Simulation summary

Formula; Symmetry; System; Theory; Remark; Surface energy [J/m²]
LaYFe2CGe2; Cm; (010) surface, 8.0 Å film; HSE06 hybrid DFT; doubtful: it includes the strain energy of another functional's geometry; 1.11
La3ZnN; No. 167; (11-20) surface plane, 10.6 Å thick film; r2SCAN meta-GGA; -; 0.98
Sc5Sb4S; No. 139; (100) surface plane, 8.1 Å thick film; PET-MAD-S 1.6 (machine-learned potential); -; 1.04
In2GaP2As; No. 119; (100) surface plane, 6.1 Å thick film; HSE06 hybrid DFT; -; 0.70
BaCo2N2; No. 140; (101) surface plane, 7.5 Å thick film; HISS+SOC; doubtful: it includes the strain energy of another functional's geometry; 0.81
Mg2Cd3Se3Te2; No. 160; (11-20) surface plane, 8.8 Å thick film; HISS; doubtful: it includes the strain energy of another functional's geometry; 0.33
CaTiN2; Pmmn; (100) surface, 9.0 Å film; r2SCAN+rVV10; -; 1.54
CaPtCuGa2; P4/nmm; (100) surface, 6.4 Å film; PET-OMat-S (machine-learned potential); -; 0.91